scalar-relativistic r²SCAN run on an isolated pair of neutral Ti and In atoms, lowest electronic state found finished: highest occupied one-electron energy level at an internuclear separation of 1.2 Å = -4.09 eV, highest occupied one-electron energy level at an internuclear separation of 1.3 Å = -4.05 eV, highest occupied one-electron energy level at an internuclear separation of 1.4 Å = -4.01 eV, highest occupied one-electron energy level at an internuclear separation of 1.5 Å = -3.62 eV, highest occupied one-electron energy level at an internuclear separation of 1.6 Å = -3.77 eV, highest occupied one-electron energy level at an internuclear separation of 1.8 Å = -3.71 eV
scalar-relativistic r²SCAN run on isolated neutral As–Cd atom pair, most stable electronic state found finished: highest occupied one-electron energy level at an internuclear separation of 0.3 Å = -4.45 eV, highest occupied one-electron energy level at an internuclear separation of 0.35 Å = -2.36 eV, highest occupied one-electron energy level at an internuclear separation of 0.4 Å = -4.31 eV, highest occupied one-electron energy level at an internuclear separation of 0.45 Å = -1.97 eV, highest occupied one-electron energy level at an internuclear separation of 0.5 Å = -2.30 eV, highest occupied one-electron energy level at an internuclear separation of 0.6 Å = -2.33 eV
scalar-relativistic r²SCAN run on an isolated pair of neutral Ca and Sb atoms, lowest electronic state found finished: highest occupied one-electron energy level at an internuclear separation of 0.25 Å = -2.32 eV, highest occupied one-electron energy level at an internuclear separation of 0.3 Å = -3.76 eV, highest occupied one-electron energy level at an internuclear separation of 0.35 Å = -4.09 eV, highest occupied one-electron energy level at an internuclear separation of 0.4 Å = -3.64 eV, highest occupied one-electron energy level at an internuclear separation of 0.45 Å = -3.27 eV, highest occupied one-electron energy level at an internuclear separation of 0.5 Å = -3.15 eV
scalar-relativistic r²SCAN run on an isolated pair of neutral Br and Pb atoms, lowest electronic state found finished: highest occupied one-electron energy level at an internuclear separation of 0.35 Å = -4.49 eV, highest occupied one-electron energy level at an internuclear separation of 0.4 Å = -2.98 eV, highest occupied one-electron energy level at an internuclear separation of 0.45 Å = -3.00 eV, highest occupied one-electron energy level at an internuclear separation of 0.5 Å = -2.97 eV, highest occupied one-electron energy level at an internuclear separation of 0.6 Å = -3.28 eV, highest occupied one-electron energy level at an internuclear separation of 0.7 Å = -2.77 eV
scalar-relativistic r²SCAN run on isolated neutral Cu–Sn atom pair, most stable electronic state found finished: highest occupied one-electron energy level at an internuclear separation of 0.3 Å = -2.09 eV, highest occupied one-electron energy level at an internuclear separation of 0.35 Å = -3.50 eV, highest occupied one-electron energy level at an internuclear separation of 0.4 Å = -4.21 eV, highest occupied one-electron energy level at an internuclear separation of 0.45 Å = -7.16 eV, highest occupied one-electron energy level at an internuclear separation of 0.5 Å = -5.76 eV, highest occupied one-electron energy level at an internuclear separation of 0.6 Å = -5.16 eV
scalar-relativistic r²SCAN run on isolated neutral Cr–Pt atom pair, most stable electronic state found finished: highest occupied one-electron energy level at an internuclear separation of 0.3 Å = -5.88 eV, highest occupied one-electron energy level at an internuclear separation of 0.35 Å = -5.91 eV, highest occupied one-electron energy level at an internuclear separation of 0.4 Å = -3.85 eV, highest occupied one-electron energy level at an internuclear separation of 0.45 Å = -3.64 eV, highest occupied one-electron energy level at an internuclear separation of 0.5 Å = -3.62 eV, highest occupied one-electron energy level at an internuclear separation of 0.6 Å = -4.25 eV
scalar-relativistic r²SCAN run on isolated neutral Ti–Ir atom pair, most stable electronic state found finished: highest occupied one-electron energy level at an internuclear separation of 0.7 Å = -3.18 eV, highest occupied one-electron energy level at an internuclear separation of 0.8 Å = -2.91 eV, highest occupied one-electron energy level at an internuclear separation of 0.9 Å = -2.97 eV, highest occupied one-electron energy level at an internuclear separation of 1 Å = -3.06 eV, highest occupied one-electron energy level at an internuclear separation of 1.1 Å = -3.10 eV, highest occupied one-electron energy level at an internuclear separation of 1.2 Å = -3.06 eV
scalar-relativistic r²SCAN run on an isolated pair of neutral W and Re atoms, lowest electronic state found finished: highest occupied one-electron energy level at an internuclear separation of 0.45 Å = -3.37 eV, highest occupied one-electron energy level at an internuclear separation of 0.5 Å = -3.61 eV, highest occupied one-electron energy level at an internuclear separation of 0.6 Å = -3.14 eV, highest occupied one-electron energy level at an internuclear separation of 0.7 Å = -3.10 eV, highest occupied one-electron energy level at an internuclear separation of 0.8 Å = -3.66 eV, highest occupied one-electron energy level at an internuclear separation of 0.9 Å = -3.76 eV
scalar-relativistic r²SCAN run on an isolated pair of neutral Si and Ti atoms, lowest electronic state found finished: highest occupied one-electron energy level at an internuclear separation of 0.45 Å = -3.85 eV, highest occupied one-electron energy level at an internuclear separation of 0.5 Å = -4.25 eV, highest occupied one-electron energy level at an internuclear separation of 0.6 Å = -4.72 eV, highest occupied one-electron energy level at an internuclear separation of 0.7 Å = -4.51 eV, highest occupied one-electron energy level at an internuclear separation of 0.8 Å = -3.92 eV, highest occupied one-electron energy level at an internuclear separation of 0.9 Å = -3.58 eV
scalar-relativistic r²SCAN run on isolated neutral Ca–Pd atom pair, most stable electronic state found finished: highest occupied one-electron energy level at an internuclear separation of 0.6 Å = -3.05 eV, highest occupied one-electron energy level at an internuclear separation of 0.7 Å = -3.71 eV, highest occupied one-electron energy level at an internuclear separation of 0.8 Å = -3.90 eV, highest occupied one-electron energy level at an internuclear separation of 0.9 Å = -3.90 eV, highest occupied one-electron energy level at an internuclear separation of 1 Å = -3.75 eV, highest occupied one-electron energy level at an internuclear separation of 1.1 Å = -3.57 eV
scalar-relativistic r²SCAN run on isolated neutral Ne–Tc atom pair, most stable electronic state found finished: highest occupied one-electron energy level at an internuclear separation of 1.8 Å = -3.73 eV, highest occupied one-electron energy level at an internuclear separation of 2 Å = -3.61 eV, highest occupied one-electron energy level at an internuclear separation of 2.2 Å = -3.55 eV, highest occupied one-electron energy level at an internuclear separation of 2.4 Å = -3.53 eV, highest occupied one-electron energy level at an internuclear separation of 2.6 Å = -3.53 eV, highest occupied one-electron energy level at an internuclear separation of 2.8 Å = -3.55 eV
scalar-relativistic r²SCAN run on free pair of neutral chlorine atoms, most stable electronic state found finished: highest occupied one-electron energy level at an internuclear separation of 0.45 Å = -6.96 eV, highest occupied one-electron energy level at an internuclear separation of 0.5 Å = -5.79 eV, highest occupied one-electron energy level at an internuclear separation of 0.6 Å = -3.53 eV, highest occupied one-electron energy level at an internuclear separation of 0.7 Å = -3.86 eV, highest occupied one-electron energy level at an internuclear separation of 0.8 Å = -3.12 eV, highest occupied one-electron energy level at an internuclear separation of 0.9 Å = -3.86 eV
scalar-relativistic r²SCAN run on isolated neutral N–Kr atom pair, most stable electronic state found finished: highest occupied one-electron energy level at an internuclear separation of 0.4 Å = -4.02 eV, highest occupied one-electron energy level at an internuclear separation of 0.45 Å = -3.44 eV, highest occupied one-electron energy level at an internuclear separation of 0.5 Å = -3.45 eV, highest occupied one-electron energy level at an internuclear separation of 0.6 Å = -4.39 eV, highest occupied one-electron energy level at an internuclear separation of 0.7 Å = -4.19 eV, highest occupied one-electron energy level at an internuclear separation of 0.8 Å = -3.89 eV
scalar-relativistic r²SCAN run on isolated neutral H–Ne atom pair, most stable electronic state found finished: highest occupied one-electron energy level at an internuclear separation of 0.25 Å = -3.00 eV, highest occupied one-electron energy level at an internuclear separation of 0.3 Å = -3.01 eV, highest occupied one-electron energy level at an internuclear separation of 0.35 Å = -3.02 eV, highest occupied one-electron energy level at an internuclear separation of 0.4 Å = -3.03 eV, highest occupied one-electron energy level at an internuclear separation of 0.45 Å = -3.03 eV, highest occupied one-electron energy level at an internuclear separation of 0.5 Å = -3.04 eV
scalar-relativistic r²SCAN run on an isolated pair of neutral Se and Pb atoms, lowest electronic state found finished: highest occupied one-electron energy level at an internuclear separation of 1.4 Å = -4.41 eV, highest occupied one-electron energy level at an internuclear separation of 1.5 Å = -4.71 eV, highest occupied one-electron energy level at an internuclear separation of 1.6 Å = -5.01 eV, highest occupied one-electron energy level at an internuclear separation of 1.8 Å = -5.58 eV, highest occupied one-electron energy level at an internuclear separation of 2 Å = -6.03 eV, highest occupied one-electron energy level at an internuclear separation of 2.2 Å = -6.30 eV
scalar-relativistic r²SCAN run on isolated neutral C–Sr atom pair, most stable electronic state found finished: highest occupied one-electron energy level at an internuclear separation of 0.9 Å = -5.11 eV, highest occupied one-electron energy level at an internuclear separation of 1 Å = -5.02 eV, highest occupied one-electron energy level at an internuclear separation of 1.1 Å = -4.86 eV, highest occupied one-electron energy level at an internuclear separation of 1.2 Å = -4.60 eV, highest occupied one-electron energy level at an internuclear separation of 1.3 Å = -4.25 eV, highest occupied one-electron energy level at an internuclear separation of 1.4 Å = -3.89 eV